Simulation summary

1. hexagonal La2O3, La vacancy, μ_tot(q = 0) = 1 μB, μ_tot(q = -1) = 0 μB, q = 0 in a metastable atomic configuration: DD-r2SCAN (remark: the same atoms are lower as another defect; such values missed their lab check) Eem for electron capture at q = 0 (vertical, if radiative) 3.56 eV
2. α-Al2O3, Rh dopant on an Al site, total magnetic moment 1 μB for q = +1 and 0 μB for q = 0: r²SCAN (remark: such energies were too low in their lab check) Eem for electron capture at q = +1 (vertical, if radiative) 5.15 eV, vertical photoionization energy for electron emission from charge state 0 6.91 eV, Eem for hole capture at q = 0 (vertical, if radiative) 0.24 eV, vertical photoionisation energy for hole release from charge state +1 2.00 eV
3. monoclinic HfO2 in #14, Ag interstitial defect, total magnetic moment 1 μB for q = 0 and 0 μB for q = -1: HSE (remark: one charge is never the lowest (negative U); the host also self-traps holes; such energies were too low in their lab check) Eem for hole capture at q = -1 (vertical, if radiative) 3.17 eV, vertical photoionisation energy for hole release from charge state 0 5.66 eV
4. diamond cubic Si in Fd-3m, S on Si's site, net spin 1 μB at charge +1 and 0 μB at charge 0: DD-r2SCAN (remark: such values missed their lab check) Eem for electron capture at q = +1 (vertical, if radiative) 0.27 eV, vertical photoionization energy for electron emission from charge state 0 0.31 eV, Eem for hole capture at q = 0 (vertical, if radiative) 0.84 eV, vertical photoionisation energy for hole release from charge state +1 0.88 eV